DFT results

| crystal | system | theory | remark | result |
|---|---|---|---|---|
| conversion of adsorbed Hf(NH₂)Br₃ to adsorbed Hf(HBr)(NH)Br₂ on the Hf/N-terminated HfN(100) surface | - | optB88-vdW//rev-vdW-DF2 | this method puts whole depositions too far uphill | reaction energy (each species adsorbed separately) 2.82 eV |
| supported Zn_6 cluster on a single layer of MoTe₂ | lowest form found, unreacted with the surface | PBEsol | the same calculation in r2SCAN+rVV10 missed its lab check; a larger cell may hold a lower, longer shape | binding energy per atom against isolated adatoms (positive if bound) 0.37 eV; energy to detach one atom as an isolated adatom 0.43 eV; energy per atom relative to the bulk metal 1.01 eV; binding energy per atom against free atoms (positive if bound) 0.57 eV; energy to split into adsorbed clusters of 4 and 2 atoms 0.71 eV; energy to split into adsorbed clusters of 3 and 3 atoms 0.47 eV |